Calculated properties

*HCOOH → *CHOH + *O on CH2CHCH2*-precovered Ru(0001), 2.9 CH2CHCH2* nm⁻², 1.02 nm² cell / optB88-vdW//rev-vdW-DF2 (remark: the same calculation in rev-vdW-DF2 missed its lab check on clean surfaces' barriers; any barrier to entering the layer is left out) / transition-state energy relative to the gas-phase reactant: -0.17 eV
*HCOOH → *CHOH + *O on PF3*-precovered Mo(110), 3.6 PF3* nm⁻², 1.12 nm² cell / rev-vdW-DF2 (remark: this method missed its lab check on clean surfaces' barriers; any barrier to entering the layer is left out) / transition-state energy relative to the gas-phase reactant: -1.47 eV
reaction Ir(C2H4)2(Cp)* → Ir(cyclo[CCHCHCHCH])(C2H4)2* + H* on Ir(211) / RPBE//rev-vdW-DF2 (remark: the barrier may be far too high, as the path may not begin at the reactant's lowest pose; it probably has a faster way to split) / transition-state energy relative to the gas-phase reactant: -0.93 eV